Computed values

GaY8P3Se4 [R-3m] was studied in SOGGA, where its density of states within about 0.4 eV of the Fermi level equals 0.307 states/eV per atom.